{"compound": "Sr2GaIrO6", "space_group": "C2/m, No. 12", "method": "HSE06", "computed least direct gap [eV]": 1.25}